Simulation summary

formula; system; method; remark; result
a-In–Ga–Zn–O with cation ratio In:Ga:Zn = 5:1:6; "Zn atom (with a share of the trapped electrons; neighbours O at 1.92, 2.03 and 2.11 Å; nearest metal In at 2.56 Å; 1.76 Å from the defect) at an O vacancy holding one H (charge -1; as H on metal; the missing O was bonded to 2 In and 2 Zn; nearest metals Zn at 1.8 Å, In at 2.0 Å, Zn at 2.3 Å, In at 2.7 Å and In at 3.7 Å)"; LAK on r2SCAN geometries; "such values missed their lab check; a learned potential made the glass; it may ionize in a larger cell; metals trap two of the electrons, and in HSE06 such forms are almost never as stable as charge +1"; "zinc-67 quadrupolar coupling C_Q -19.6 MHz; ηQ 0.68"
a-In–Ga–Zn–O with cation ratio In:Ga:Zn = 1:3:2; "Zn atom (bonded to 4 O; 2.58 Å from the defect) at interstitial H (charge +1; as a hydroxyl; nearest metals Ga at 2.4 Å, Zn at 2.6 Å, In at 2.6 Å, Ga at 2.7 Å and Zn at 2.9 Å)"; DFT (r2SCAN); "such values missed their lab check; a learned potential made the glass"; "zinc-67 quadrupolar coupling C_Q -24.7 MHz; ηQ 0.77"
a-In–Ga–Zn–O with cation ratio In:Ga:Zn = 2:1:1; "Zn atom (bonded to 4 O; 3.08 Å from the defect) at an O vacancy (charge +2; the missing O was bonded to 1 In and 2 Ga; nearest metals In at 2.0 Å, Ga at 2.6 Å, Ga at 2.7 Å, Zn at 3.1 Å and Zn at 3.3 Å)"; LAK on r2SCAN geometries; "such values missed their lab check; a learned potential made the glass"; zinc-67 quadrupolar coupling C_Q 22.9 MHz
amorphous InGaZnO4 (cooled at 3 K/ps); Zn atom (bonded to 4 O at 1.89 to 2.07 Å), defect-free, quenched sample 2; HSE06 on r2SCAN geometries; "such values missed their lab check; a learned potential made the glass"; zinc-67 quadrupolar coupling C_Q -23.7 MHz
a-In–Ga–Zn–O with cation ratio In:Ga:Zn = 1:1:4; "Zn atom (bonded to 4 O; 3.84 Å from the defect) at an O vacancy holding one H (charge +1; as H on metal; the missing O was bonded to 1 In, 1 Ga and 1 Zn; nearest metals In at 1.8 Å, Zn at 2.5 Å, Ga at 2.6 Å, In at 3.2 Å and Zn at 3.4 Å)"; HSE06 on r2SCAN geometries; "such values missed their lab check; a learned potential made the glass"; zinc-67 quadrupolar coupling C_Q 12.3 MHz
a-In–Ga–Zn–O with cation ratio In:Ga:Zn = 3:1:1; "Zn atom (bonded to 4 O; to 5 O without the defect; 2.66 Å from the defect) at an O vacancy (charge +2; the missing O was bonded to 2 In and 2 Zn; nearest metals Zn at 2.2 Å, Zn at 2.7 Å, In at 2.9 Å, Ga at 3.1 Å and Ga at 3.1 Å)"; HSE06 on r2SCAN geometries; "such values missed their lab check; a learned potential made the glass"; zinc-67 quadrupolar coupling C_Q 11.3 MHz
a-In–Ga–Zn–O with cation ratio In:Ga:Zn = 2:1:2; Zn atom (bonded to 4 O at 1.88 to 2.12 Å), defect-free, melt-quenched sample 2; r2SCAN with semicore states; "such values missed their lab check; a learned potential made the glass"; zinc-67 quadrupolar coupling C_Q 32.0 MHz
a-GaZnO (Ga:Zn = 1:5); "Zn atom (bonded to 3 O; to 4 O without the defect; 1.52 Å from the defect) at an O vacancy (charge 0; the missing O was bonded to 4 Zn; nearest metals Zn at 1.5 Å, Zn at 1.6 Å, Zn at 2.3 Å, Zn at 2.4 Å and Zn at 3.6 Å)"; DFT (r2SCAN); "such values missed their lab check; a learned potential made the glass"; "zinc-67 quadrupolar coupling C_Q -11.7 MHz; ηQ 0.76"